Y2CSe in P63/mmc / r2SCAN / mass density 5.49 g cm⁻³ / decomposition energy (negative if stable) 12 meV atom⁻¹ / cohesive energy (E_coh) 5.99 eV atom⁻¹
Fe6CoGe in R-3m / r2SCAN / mass density 8.20 g cm⁻³ / decomposition energy (negative if stable) 20 meV atom⁻¹ / cohesive energy (E_coh) 4.66 eV atom⁻¹ / electronic density of states at the Fermi level N(EF) 0.54 per eV per atom
Ca3AuN in Pm-3m / r2SCAN / mass density 4.96 g cm⁻³ / decomposition energy (negative if stable) 34 meV atom⁻¹ / cohesive energy (E_coh) 3.74 eV atom⁻¹ / electronic density of states at the Fermi level N(EF) 0.49 per eV per atom
ScSbTe3 in Pnma / r²SCAN+rVV10 / mass density 5.62 g cm⁻³ / decomposition energy (negative if stable) 21 meV atom⁻¹ / cohesive energy (E_coh) 3.67 eV atom⁻¹
LiMnAlF6 in P321 / r²SCAN+rVV10 / mass density 3.53 g cm⁻³ / decomposition energy (negative if stable) -17 meV atom⁻¹ / cohesive energy (E_coh) 5.00 eV atom⁻¹ [measured: LiMnAlF6 (trigonal): density 3.45 g/cm³ (X-ray density)]
hexagonal RhB / r2SCAN / mass density 9.35 g cm⁻³ / decomposition energy (negative if stable) -64 meV atom⁻¹ / cohesive energy (E_coh) 6.25 eV atom⁻¹ / electronic density of states at the Fermi level N(EF) 0.13 per eV per atom
PrFe2B2 in I4/mmm / r²SCAN+rVV10 / mass density 6.93 g cm⁻³ / decomposition energy (negative if stable) 59 meV atom⁻¹ / electronic density of states at the Fermi level N(EF) 0.42 per eV per atom
CaPdGa6 in P4/mmm / r2SCAN / mass density 6.25 g cm⁻³ / cohesive energy (E_coh) 3.35 eV atom⁻¹ / electronic density of states at the Fermi level N(EF) 0.262 per eV per atom
double perovskite LiLa2RuO6 / r2SCAN / mass density 6.52 g cm⁻³ / decomposition energy (negative if stable) -50 meV atom⁻¹ / cohesive energy (E_coh) 5.98 eV atom⁻¹
HfPd2Cu in I4/mmm / r2SCAN / mass density 12.42 g cm⁻³ / decomposition energy (negative if stable) 20 meV atom⁻¹ / cohesive energy (E_coh) 5.28 eV atom⁻¹ / electronic density of states at the Fermi level N(EF) 0.37 per eV per atom
PdAg4Au4 in I4/mmm / r2SCAN / mass density 14.35 g cm⁻³ / decomposition energy (negative if stable) 5 meV atom⁻¹ / cohesive energy (E_coh) 3.35 eV atom⁻¹ / electronic density of states at the Fermi level N(EF) 0.24 per eV per atom
Hf3V2Ge3 in P63/mcm / r2SCAN / mass density 10.53 g cm⁻³ / decomposition energy (negative if stable) 4 meV atom⁻¹ / cohesive energy (E_coh) 5.73 eV atom⁻¹ / electronic density of states at the Fermi level N(EF) 0.39 per eV per atom
Fe13Pt3 in Pm-3m / r2SCAN / mass density 10.74 g cm⁻³ / decomposition energy (negative if stable) 9 meV atom⁻¹ / cohesive energy (E_coh) 5.02 eV atom⁻¹ / electronic density of states at the Fermi level N(EF) 0.46 per eV per atom
Mg2ZnS3 in Cmc21 / r²SCAN+rVV10 / mass density 2.71 g cm⁻³ / decomposition energy (negative if stable) 44 meV atom⁻¹ / cohesive energy (E_coh) 3.84 eV atom⁻¹
alpha-FeSO3·3H2O / r²SCAN+U+rVV10 / mass density 2.52 g cm⁻³ / decomposition energy (negative if stable) 33 meV atom⁻¹ [measured: density 2.55 g/cm³]
MgV3O8 in P1 / r2SCAN / mass density 3.68 g cm⁻³ / decomposition energy (negative if stable) 57 meV atom⁻¹ / cohesive energy (E_coh) 5.81 eV atom⁻¹ [measured: MgV3O8 (orthorhombic): density 3.42 g/cm³ (from X-ray cell)]
Y2Al3Si2 in C2/m / r2SCAN / mass density 3.92 g cm⁻³ / decomposition energy (negative if stable) -3 meV atom⁻¹ / cohesive energy (E_coh) 4.63 eV atom⁻¹ / electronic density of states at the Fermi level N(EF) 0.27 per eV per atom
Ag6SiF12 in R-3 / r2SCAN / mass density 5.49 g cm⁻³ / decomposition energy (negative if stable) 9 meV atom⁻¹ / cohesive energy (E_coh) 3.51 eV atom⁻¹ / electronic density of states at the Fermi level N(EF) 0.40 per eV per atom
Fe2Ni7 in P-31m / r2SCAN / mass density 8.91 g cm⁻³ / decomposition energy (negative if stable) 79 meV atom⁻¹ / cohesive energy (E_coh) 4.69 eV atom⁻¹ / electronic density of states at the Fermi level N(EF) 0.78 per eV per atom
CaLaNiFeO6 in Pc / r2SCAN / mass density 5.90 g cm⁻³ / decomposition energy (negative if stable) -6 meV atom⁻¹ / cohesive energy (E_coh) 5.63 eV atom⁻¹
ordered Hf0.25Ti0.75 in P6/mmm / r2SCAN / mass density 7.15 g cm⁻³ / decomposition energy (negative if stable) 1 meV atom⁻¹ / electronic density of states at the Fermi level N(EF) 0.62 per eV per atom
CaIrF6 in R-3 / r2SCAN / mass density 4.81 g cm⁻³ / decomposition energy (negative if stable) -63 meV atom⁻¹ / cohesive energy (E_coh) 4.45 eV atom⁻¹
Ruddlesden–Popper Sr3Ti2O7 in I4/mmm / r2SCAN / mass density 5.05 g cm⁻³ / decomposition energy (negative if stable) -2 meV atom⁻¹ / cohesive energy (E_coh) 6.28 eV atom⁻¹
TcP3 in Pnma / r2SCAN / mass density 5.14 g cm⁻³ / decomposition energy (negative if stable) -3 meV atom⁻¹ / cohesive energy (E_coh) 4.63 eV atom⁻¹
Cs2Pd3 in C2/m / r2SCAN / mass density 4.73 g cm⁻³ / decomposition energy (negative if stable) -55 meV atom⁻¹ / cohesive energy (E_coh) 2.79 eV atom⁻¹ / electronic density of states at the Fermi level N(EF) 0.50 per eV per atom
ScFeGe in P-62m / r2SCAN / mass density 5.87 g cm⁻³ / decomposition energy (negative if stable) 21 meV atom⁻¹ / cohesive energy (E_coh) 4.76 eV atom⁻¹ / electronic density of states at the Fermi level N(EF) 0.24 per eV per atom
Al2S3 in Imm2 / r²SCAN+rVV10 / mass density 2.33 g cm⁻³ / decomposition energy (negative if stable) 24 meV atom⁻¹ / cohesive energy (E_coh) 4.58 eV atom⁻¹ [measured: Al2S3 (P61): cohesive energy 4.59 eV per atom (heats of formation); Al2S3 (wurtzite): density 2550 kg/m³]
Na2Te in Fm-3m / r2SCAN / mass density 2.99 g cm⁻³ / cohesive energy (E_coh) 2.60 eV atom⁻¹ [measured: density 2.9 g/cm³, cohesive energy 2.52 eV per atom (heats of formation)]
RbZn4P3 in P4/mmm / LAK / mass density 4.29 g cm⁻³ / decomposition energy (negative if stable) -11 meV atom⁻¹
Ca3V10O25 in P1 / r²SCAN+U / mass density 3.56 g cm⁻³ / decomposition energy (negative if stable) 56 meV atom⁻¹
Nowotny–Juza LiMgAs / r2SCAN / mass density 3.02 g cm⁻³ / decomposition energy (negative if stable) -88 meV atom⁻¹ / cohesive energy (E_coh) 2.95 eV atom⁻¹
Y2O2(O2) in C2/m / r2SCAN / mass density 5.20 g cm⁻³ / decomposition energy (negative if stable) 1 meV atom⁻¹ / cohesive energy (E_coh) 6.50 eV atom⁻¹